At the rSCAN level, TiCo2Al3 (space group P4/mmm) shows a formation energy of -0.52 eV/atom.
At the rSCAN level, CdBeSe2 (space group I-42d) (remark: doubtful: it includes the strain energy of another functional's geometry) shows a formation energy of -0.82 eV/atom.
According to SevenNet-l3i5 (machine-learned potential), GaGe5 (space group P-6m2) has a formation energy of 0.28 eV/atom.
According to PET-OMat-S (machine-learned potential), Ag3Sc2InSe6 (space group C2/m) has a formation energy of -0.80 eV/atom.
At the PET-OMat-S (machine-learned potential) level, Cu5SnSb (space group P4/mmm) shows a formation energy of 0.10 eV/atom.
According to PBEsol, Nb4B2SnGe (space group P-6m2) has a formation energy of -0.53 eV/atom.
At the HSE06 level, Sc2AsO (space group R-3m) (remark: doubtful: it includes the strain energy of another functional's geometry) shows a formation energy of -2.04 eV/atom.
According to r2SCAN+rVV10, Rh2Co3Ni (space group C2/m) (remark: doubtful: it includes the strain energy of another functional's geometry) has a formation energy of 0.02 eV/atom.
According to PBEsol, GeSiS2Se2 (space group C2) has a formation energy of -0.41 eV/atom.
According to r²SCAN, YRu2RhB2 (space group Cmmm) has a formation energy of -0.62 eV/atom.
At the r2SCAN+D3(BJ) level, CuAlI4 (space group I-4) shows a formation energy of -0.83 eV/atom.
At the PET-OMAD-S+D3(BJ) (machine-learned potential) level, Ga5As3Sb2 (space group I-4m2) shows a formation energy of -0.17 eV/atom.
According to PBEsol, VNi (space group Cmmm) has a formation energy of -0.14 eV/atom.
At the AM05 level, Ti4Si3GeSe4 (space group I-42m) (remark: doubtful: it includes the strain energy of another functional's geometry) shows a formation energy of -0.95 eV/atom.
At the PBEsol level, Sc4S4TeSe (space group C2/m) shows a formation energy of -1.79 eV/atom.
At the WC level, In2Ge2ScGaTe6 (space group C2) (remark: doubtful: it includes the strain energy of another functional's geometry) shows a formation energy of -0.37 eV/atom.
At the r2SCAN+rVV10 level, Hf3TiN4 (space group Cmmm) shows a formation energy of -2.05 eV/atom.
According to r²SCAN, PdPt5Ge3 (space group Amm2) has a formation energy of -0.41 eV/atom.
According to rev-vdW-DF2, Ca4Pd4ZnHg (space group C2/m) (remark: doubtful: it includes the strain energy of another functional's geometry) has a formation energy of -0.69 eV/atom.
At the LDA level, IrCuAl2 (space group P63mc) shows a formation energy of -0.52 eV/atom.
According to PET-MAD-S 1.6+D3(BJ) (machine-learned potential), Sc3In2GaN6 (space group P3m1) has a formation energy of -1.13 eV/atom.
At the r2SCAN+rVV10 level, KZn4P2As (space group P4/mmm) (remark: doubtful: it includes the strain energy of another functional's geometry) shows a formation energy of -0.35 eV/atom.
According to r²SCAN, CdHgZn2S4 (space group Cm) has a formation energy of -0.74 eV/atom.
At the LDA level, elpasolite-type NaK2GaF6 shows a formation energy of -3.04 eV/atom.
At the r2SCAN-L level, CaAuRuSi2 (space group I-4m2) shows a formation energy of -0.49 eV/atom.
According to optB88-vdW, CdHg5Se2Te4 (space group C2) (remark: doubtful: it includes the strain energy of another functional's geometry) has a formation energy of -0.14 eV/atom.
At the r²SCAN level, TaTi5C3N3 (space group P4mm) shows a formation energy of -1.45 eV/atom.
At the r²SCAN level, LaMn2SbAs (space group Cmcm) (remark: doubtful) shows a formation energy of -0.72 eV/atom.
At the WC level, 2H-silver aluminum oxide (remark: doubtful: it includes the strain energy of another functional's geometry) shows a formation energy of -2.05 eV/atom.
According to PBEsol, La2AgAu (space group R3m) has a formation energy of -0.31 eV/atom.
According to PBEsol, Mo2BGa (space group P63/mmc) has a formation energy of -0.28 eV/atom.
At the HSE06 level, LaPtAuIn (space group R3m) (remark: doubtful: it includes the strain energy of another functional's geometry) shows a formation energy of -0.88 eV/atom.